Within HSE06, BaSi₂ [P6/mmm] (under uniaxial strain of -0.5% in the [11-20] direction) is found to have a density of states within about 0.2 eV of the Fermi energy of 0.496 states/eV per atom, a ⟨vF⟩ of 7.008 10⁵ m/s, a strain energy of -0.105 meV atom⁻¹ and a uniaxial normal stress (compression negative) of 0.029 GPa. Within LDA (VWN), TaNi₆Sn [P4/mmm] is found to have a density of states within about 0.2 eV of the Fermi energy of 0.584 states/eV per atom. TaNiGa [P-6m2] was studied in HSE06, where its density of states within about 0.2 eV of the Fermi energy equals 0.538 states/eV per atom and its ⟨vF⟩ equals 3.776 10⁵ m/s. Within optB88-vdW, Mg₂YZn₃ [P4/mmm] (remark: doubtful) is found to have a density of states within about 0.2 eV of the Fermi energy of 0.494 states/eV per atom. Within WC, LaSc₃S₄ [Pm-3m] (+1.5% biaxial strain in (001), no Poisson relaxation) is found to have a density of states within about 0.2 eV of the Fermi energy of 0.588 states/eV per atom, a strain energy of 6.900 meV atom⁻¹ and a mean in-plane normal stress in the tension-positive convention of 3.651 GPa. LaAuCo₂ [R3m] was studied in AM05, where its density of states within about 0.2 eV of the Fermi energy equals 0.710 states/eV per atom, its ⟨vF⟩ equals 2.494 10⁵ m/s, its spin polarization ratio near the Fermi energy equals -38.15 % and its maximum site-projected spin moment equals 1.530 Bohr magnetons. MgPtCuGa [F-43m] was studied in rVV10+SOC, where its density of states within about 0.2 eV of the Fermi energy equals 0.319 states/eV per atom and its ⟨vF⟩ equals 9.844 10⁵ m/s. Within PBEsol, AuAg₂In [I4/mmm] is found to have a density of states within about 0.2 eV of the Fermi energy of 0.291 states/eV per atom, a ⟨vF⟩ of 11.35 10⁵ m/s, an isotropic shear modulus μ (Hill approximation) of 26.74 GPa, a Young's modulus E in the Hill approximation of 74.47 GPa, an elastic tensor component C11 of 137.4 GPa and an elastic tensor component C12 of 120.4 GPa. In the lab, MnPt3 (Pm-3m) shows an ordered moment of 3.6 μB (Cu3Au type, for Mn, 77 K, neutron diffraction and magnetization). Cu3Au-type MnPt₃ was studied in LDA, where its density of states within about 0.2 eV of the Fermi energy equals 0.928 states/eV per atom, its ⟨vF⟩ equals 3.704 10⁵ m/s, its spin polarization ratio near the Fermi energy equals 40.13 % and its maximum site-projected spin moment equals 3.447 Bohr magnetons. CaCu₄As₂ [R-3m] (applied [0001]–[1-100] shear of +2.25%) was studied in r²SCAN+SOC, where its density of states within about 0.2 eV of the Fermi energy equals 0.187 states/eV per atom, its strain energy equals 0.495 meV atom⁻¹ and its shearing stress (τ) equals 0.457 GPa. SrLa₂Zn₃ [P4/mmm] (with the lattice vectors of CaLa₂Zn₃) was studied in PBEsol, where its density of states within about 0.2 eV of the Fermi energy equals 0.790 states/eV per atom, its direction-averaged ωp equals 3.755 eV, its bare in-plane plasma frequency ωp,ab equals 3.992 eV, its c-axis Drude plasma frequency equals 3.227 eV, its mean ρ0 × λ over crystal directions equals 17.16 10⁻¹⁶ Ω m² and its basal-plane ρλ equals 15.27 10⁻¹⁶ Ω m². Within PBEsol, HfCuSi2 [P4/nmm] (+1.2% biaxial strain in the (001) plane) is found to have a density of states within about 0.2 eV of the Fermi energy of 0.416 states/eV per atom, a strain energy of 3.296 meV atom⁻¹ and a mean in-plane normal stress in the tension-positive convention of 2.890 GPa. Within PBEsol, SnMoGe₂ [Pmc2₁] is found to have a density of states within about 0.2 eV of the Fermi energy of 0.302 states/eV per atom. Nb₂V₃Fe [R-3m] (ε_biax = +3% in the (0001) plane) was studied in MS1, where its density of states within about 0.2 eV of the Fermi energy equals 0.769 states/eV per atom, its strain energy equals 19.14 meV atom⁻¹ and its mean in-plane normal stress in the tension-positive convention equals 7.060 GPa. Within SCAN, Sb₂Al₃As₅ [I-4m2] (pressurized to 3 GPa) is found to have a density of states within about 0.2 eV of the Fermi energy of 0.161 states/eV per atom. Within HSE06, ordered CdS₀.₂₅Se₀.₂₅Te₀.₅ [R-3m] (pressurized to 1.5 GPa) is found to have a density of states within about 0.2 eV of the Fermi energy of 0.152 states/eV per atom. Within r²SCAN+rVV10, TaAuAl [P6₃/mmc] is found to have a density of states within about 0.2 eV of the Fermi energy of 0.578 states/eV per atom. AgInTe₂ [R3m] was studied in EV93, where its density of states within about 0.2 eV of the Fermi energy equals 0.137 states/eV per atom. Within OFR2, Ti₄PdAu [Cmmm] is found to have a density of states within about 0.2 eV of the Fermi energy of 0.582 states/eV per atom. Pt5GaP [P4/mmm] (-1.5% uniaxial strain along [110]) was studied in r2SCAN, where its density of states within about 0.2 eV of the Fermi energy equals 0.161 states/eV per atom, its strain energy equals 3.662 meV atom⁻¹ and its uniaxial normal stress (compression negative) equals -5.258 GPa. Within OFR2, ordered AlSnSe₁.₅S₀.₅ [Fmm2] (under uniaxial strain of -1.5% in the [010] direction) is found to have a density of states within about 0.2 eV of the Fermi energy of 0.255 states/eV per atom, a strain energy of 0.789 meV atom⁻¹ and a uniaxial normal stress (compression negative) of -0.402 GPa. Within WC, HfGaAl [Imma] is found to have a density of states within about 0.2 eV of the Fermi energy of 0.324 states/eV per atom. Within r2SCAN, Si₇C [P-4m2] (+1% biaxial strain in (001), no Poisson relaxation) (remark: doubtful: the average over energy may be far from the value at the Fermi level itself, and can even change the other way) is found to have a density of states within about 0.2 eV of the Fermi energy of 0.023 states/eV per atom. Hf2NbSe2Te4 [P3m1] (+1% uniaxial strain along [11-20]) was studied in TM, where its density of states within about 0.2 eV of the Fermi energy equals 0.405 states/eV per atom. Within WC, CuAl [P4₂/mmc] (remark: doubtful) is found to have a density of states within about 0.2 eV of the Fermi energy of 0.260 states/eV per atom. Sr₂PtZnN [P4/mmm] (with the lattice vectors of Sr₂NiZnN) was studied in r2SCAN (remark: doubtful), where its density of states within about 0.2 eV of the Fermi energy equals 0.586 states/eV per atom. Within LDA, Rh₂GaGe [Fm-3m] is found to have a density of states within about 0.2 eV of the Fermi energy of 0.939 states/eV per atom and a ⟨vF⟩ of 2.839 10⁵ m/s. TaV₂Mo₅ [I4/mmm] was studied in rMS-RPBEl, where its density of states within about 0.2 eV of the Fermi energy equals 0.543 states/eV per atom. Fe7Pd [R-3m] was studied in HSE06, where its density of states within about 0.2 eV of the Fermi energy equals 0.346 states/eV per atom, its spin polarization ratio near the Fermi energy equals -34.27 % and its maximum site-projected spin moment equals 3.336 Bohr magnetons. full-Heusler Co₂MnSb (pressurized to 1.5 GPa) was studied in r²SCAN+rVV10, where its density of states within about 0.2 eV of the Fermi energy equals 0.193 states/eV per atom, its ⟨vF⟩ equals 8.284 10⁵ m/s, its spin polarization ratio near the Fermi energy equals 99.86 % and its maximum site-projected spin moment equals 3.629 Bohr magnetons. Zr₂Pd₄ZnAl [P-3m1] was studied in PBEsol, where its density of states within about 0.2 eV of the Fermi energy equals 0.646 states/eV per atom, its isotropic shear modulus μ (Hill approximation) equals 50.93 GPa, its Young's modulus E in the Hill approximation equals 138.1 GPa, its elastic tensor component C11 equals 235.3 GPa, its elastic tensor component C12 equals 133.9 GPa and its elastic tensor component C13 equals 109.9 GPa. Within vdW-DF3-opt1, Ti₂Se [P4/nmm] is found to have a density of states within about 0.2 eV of the Fermi energy of 0.786 states/eV per atom.